First-principles data

At the r2SCAN ΔSCF on r2SCAN+rVV10 geometries level, an O atom (in OH; bonded to H, and to 3 Pd of the surface) of the adsorbed product of the step H2O → OH* + H* (H2O dissociates at a bond to H) on adsorbate-free Pd(111) (coverage = 0.95/nm2) (remark: not checked against measurements; the product may have lower forms) shows an O 1s BE shift from O with 2 bonded H neighbors in H₂O vapor (WF of the adsorbate-free surface added) of -4.11 eV, an oxygen 1s chemical shift (initial-state part, relative to oxygen bonded to 2 H in H₂O vapour, after adding the work function of the surface without adsorbates) of 1.43 eV and a final-state (FS) term of the O 1s CLS (ref. O bound to 2 H in H₂O gas, adsorbate-free surface WF added) of -5.54 eV.
At the HSE06 on r2SCAN geometries level, Zn2SnO4 (P4122) with Ga on 12.5% of the Zn sites (3.1×10²¹ cm⁻³) (periodic array of neutral dopants, site beside 6 O, at the undoped r2SCAN lattice, site symmetry 2, no spin-orbit coupling) (remark: not checked against measurements) shows a computed EC − EV of the undoped host of 3.228 eV.
At the r2SCAN level, Sb diffusion by exchange with a vacancy in cubic Al₂Pt (space group Fm3̄m, #225) (replacing aluminum, with an aluminum-site vacancy as its partner) (remark: this method missed its lab check) shows an activation energy for diffusion with a frozen-in vacancy concentration of 1.06 eV.
According to LAK on r2SCAN geometries, an O atom (bonded to 1 Ga and 2 Zn; 3.72 Å from the defect) at interstitial H (charge -1; as a hydroxyl; nearest metals Zn at 2.3 Å, Zn at 2.5 Å, Zn at 2.6 Å, Zn at 2.6 Å and Ga at 2.8 Å) in amorphous oxide of Ga and Zn in the atomic ratio 1:1 (remark: such values missed their lab check; a learned potential made the glass; metals trap two of the electrons) has a nuclear quadrupole coupling constant C_Q of ¹⁷O of 4.12 MHz.
According to HISS, a V_O+2F defect near the interface of Al₂O₃ on GaAs(001) with an Ga-terminated surface (0.1 Å into the amorphous Al2O3 from interface 1, the upper cation-terminated (001) face of GaAs against Al2O3) (remark: one site in one model; includes a wider rearrangement of the stack; not checked against measurements) has a binding energy against dissociation into 2 free F atoms (positive = bound), with charge 0 conserved of 10.12 eV and an Eb relative to 2 isolated F atoms (Eb > 0 if bound), EF at the conduction band minimum of GaAs of 10.12 eV.
At the HSE06 ΔSCF on r2SCAN+rVV10 geometries level, a C atom (bonded to O and Co; C-O 1.16 Å, C-Co 1.73 Å) of intact adsorbed Co(CO)3(NO) on hydroxylated (1̄11) face of monoclinic-phase HfO₂ bearing 2.3 terminal and 2.3 bridging OH groups per square nanometer (coverage = 0.76/nm2) (remark: its lab check passed, but had no case like this; a bond of the surface opens; less sure, as electrons probably drifted into a level that the hole pulls down) shows a BE(C 1s) relative to E_vac of the surface prior to adsorption (single-line experimental calibration) of 292.58 eV.
According to harmonic transition-state theory on r2SCAN+rVV10//rev-vdW-DF2, *CH₃OH → *CH₃O + *H on CO*-precovered Ru(0001), 9.8 CO* nm⁻² (surface cell area 1.02 nm²) (remark: the same calculation in rev-vdW-DF2 missed its lab check on clean surfaces' barriers; the barrier may be too high, as the path starts above the reactants' lowest state) has a decadic logarithm of the forward rate coefficient in s⁻¹ at 200 °C of 3.8, a decadic logarithm of the forward rate coefficient in s⁻¹ at 300 °C of 5.5, a decadic logarithm of the forward rate coefficient in s⁻¹ at 400 °C of 6.6 and a log10 of the reverse rate constant in s⁻¹ at 300 °C, per site at unit coverages of 0.5.
According to r2SCAN ΔSCF on r2SCAN+rVV10 geometries, a Cl atom (bonded to Si, and to Si of the surface; Cl-Si 2.18 Å, Cl-surface Si 2.19 Å; one of 2 alike) of intact adsorbed Si2Cl6 on pristine β-Si₃N₄(0001) (coverage = 0.67/nm2) (remark: not checked against measurements; the surface is metastable, as it has a lower form; partly dissociated, with a bond stretched by over 18%; at best metastable, as a reacted form is lower) has an EB(Cl 2p3/2) − EB(Cl 2p3/2, Cl bonded to Si in Si₂Cl₆ gas) of -0.49 eV, a Cl 2p3/2 binding-energy shift excluding final-state relaxation, relative to Cl bound to Si in gaseous Si₂Cl₆ of 0.99 eV and a final-state term of ΔBE(Cl 2p3/2) vs. gas-phase Si₂Cl₆ (reference Cl bonded to Si) of -1.48 eV.
At the rev-vdW-DF2//r2SCAN+rVV10 level, the etch step (*F)(*P)(*PF)2InF2 → the surface without it + InF3(g) (InF3 leaving; once the site has reacted with 3 F2) on bare InP(110) (1.47 nm² cell) (remark: not checked against measurements; other bonds change too) shows an E_rxn to the isolated products of 2.15 eV and an E_des of the gaseous product of 1.85 eV.
At the ωB97X-D3(BJ) level, the gas-phase ligand exchange SiH2I2 + SnCl4 → SiHClI2 + SnHCl3 shows a new Si–Cl bond length in the first product of 2.03 Å, a Si–Cl Mayer bond order in the first product (new bond) of 1.21, a Hirshfeld charge of Si in the first product of 0.25 e, a length of the new tin–hydrogen bond in the second reaction product of 1.69 Å, a Sn-H Mayer BO (bond formed, product 2) of 0.91 and a Sn Hirshfeld charge (product 2) of 0.55 e.
At the r2SCAN-D4//ωB97X-D3(BJ) level, the bimolecular gas-phase exchange MoO₂Br₂ + Ga(CH₃)₃ → MoO₂(CH₃)Br + Ga(CH₃)₂Br (remark: not checked against measurements) shows a ΔrH(298 K) of -30.4 kJ mol⁻¹.
According to B3LYP-D4/C-PCM, Zn–Se bond cleavage in Zn(OH)(H₂O)₂-SeH (a cluster model of ZnSe) by HCl in aqueous solution (explicit solvation by 3 extra waters, 1 molar etchant in preassociated form, bond from metal to entering group formed first) (remark: this method missed its lab check; the metal has fewer neighbors than in many solids, so may react far more easily than its film; the metal may hold too few waters; ωB97M-V's barriers on metals are below measured ones) has an increase in Gibbs energy at 25 °C across the pair of points setting the barrier in ωB97M-V of 56.5 kJ mol⁻¹.
According to r2SCAN+rVV10//rev-vdW-DF2, the reaction TaBr₅* + Al* → TaBr₄* + AlBr* on Al-terminated Al₃Ta(110) precovered with 17.2 Al per nm² (surface cell area 1.4 nm²) (remark: the same calculation in rev-vdW-DF2 missed its lab check on clean surfaces' barriers; the saddle has no imaginary mode on a rigid slab) has an activation energy relative to the separately adsorbed reactants of 0.08 eV.
At the HSE06 on r2SCAN geometries level, an O atom (bonded to 4 In; 2.82 Å from the defect) at an O vacancy holding one H (charge -1; as H on metal; the missing O was bonded to 4 In; nearest metals In at 1.7 Å, In at 1.9 Å, In at 2.6 Å, In at 2.6 Å and In at 4.0 Å) in amorphous indium gallium zinc oxide with an atomic ratio of In:Ga:Zn = 10:1:1 (remark: such values missed their lab check; a learned potential made the glass; it may ionize in a larger cell; metals trap two of the electrons, and in HSE06 such forms are almost never as stable as charge +1) shows a nuclear quadrupole coupling constant C_Q of ¹⁷O of 2.81 MHz.
According to RPBE//rev-vdW-DF2, the reaction MoI2* → MoI* + I* on Mo/Si-terminated tetragonal MoSi2(110) (remark: the saddle has no imaginary mode on a rigid slab) has an activation energy (Ea) relative to the adsorbed reactant state of 0.79 eV.
According to r2SCAN+rVV10, a 5-atom Mg cluster on the bare GaAs(110) surface (most stable structure located, not reacted with the substrate) (remark: this method missed its lab check; a larger cell may hold a lower, longer shape; the flat form isn't level) has an energy required to detach a single atom from the cluster onto the bare surface as an isolated adatom of 0.59 eV.
According to rev-vdW-DF2, the reaction Ir(CH2CHCH2)3* → Ir(CH2CHCH2)2(CH2CHCH)* + H* on Ir(211) precovered with 5.5 H per nm² (1.82 nm² cell) (remark: this method missed its lab check on clean surfaces' barriers; the barrier may be too high, as the path starts above the reactants' lowest state; any barrier to entering the layer is left out) has a transition-state energy relative to the gas-phase reactant of -3.02 eV.
At the transition-state theory with Eckart tunneling on ωB97M-V//ωB97X-D3(BJ) level, the gas-phase protolysis PtF6 + H2O2 → Pt(OOH)F5 + HF (remark: this method missed its lab check on rates; in ωB97M-V at 300 °C it's limited by collisions, so only an upper bound; overstated, as the saddle lies below the reactants; strong spin-orbit coupling is left out) shows a log10 k at 100 °C (high-pressure limit, k in cm³ molecule⁻¹ s⁻¹) of -9.4, a log10 k at 200 °C (high-pressure limit, k in cm³ molecule⁻¹ s⁻¹) of -9.3, a log10 k at 300 °C (high-pressure limit, k in cm³ molecule⁻¹ s⁻¹) of -9.3 and a log10 k at 400 °C (high-pressure limit, k in cm³ molecule⁻¹ s⁻¹) of -9.3.
At the PBEsol on HSE06 geometries level, Hf on Al's site next to a vacancy of Al in wurtzite AlN (space group P63mc) (charge 0, spin 1, about Cs symmetry, nucleus: Al with 4 N at 1.87 to 1.89 Å, 1.87 Å from the atom with the most spin, mean of 2 alike, the lower in isotropic coupling's size of 2 such) shows a Voronoi spin population of the atom of 0.002 electrons.
According to r2SCAN+rVV10, Ge-doped rocksalt Zn₀.₆₇Mg₀.₃₃O with Ge on 4.17% of cation sites and charge-compensating cation vacancies on 4.17% (fully relaxed Zn₂₈Mg₁₆Ge₂O₄₈ supercell, one special quasi-random structure) has an effective coordination number of O of 5.6 and a mean bond distance of O to its bonded neighbours of 2.097 Å.
According to TASK, C_O + H near the interface of amorphous Al₂O₃ on amorphous InGaZnO₄ (at a depth of 6.3 Å in amorphous InGaZnO₄ from interface 2) (remark: one site in one model; one charge is only metastable; the glass itself may hold the carrier; the passivant doesn't stay bonded at the defect; the defect moves or rebonds away from this site; includes a wider rearrangement of the stack; an unsure charge correction; its depth differs with its charge; the same calculation in HSE06 missed its lab check) has an Et − Ev (+7/+5), a-InGaZnO₄ of 3.23 eV.
At the r2SCAN-D4//ωB97X-D3(BJ) level, the electron-induced heterolytic cleavage SeH(NiPr₂) → Se(NiPr₂)⁺ + H⁻ in the gas phase (remark: not checked against measurements) shows a thermodynamic threshold (T = 0 K) of 9.10 eV.
According to r2SCAN, Ni_Zn in cubic ordered ZnSe₀.₂₅S₀.₇₅ (space group P4̄3m, #215) (ordered phase of the alloy) has a Q_Bader(Ni), q = +1 of 0.85 e, a Q_Bader(Ni), q = 0 of 0.83 e and a Q_Bader(Ni), q = -1 of 0.53 e.
According to PBEsol on HSE06 geometries, the Ca_Al-Cuᵢ associate in α-Al₂O₃ (space group R3̄c, #167) (charge +1, spin 1/2, about C1 symmetry, nucleus: Al with 6 O at 1.81 to 2.01 Å and 1 Cu at 2.23 Å, 2.23 Å from the atom with the most spin) has a ²⁷Al CQ of -2.50 MHz and a Voronoi spin population of the atom of -0.003 electrons.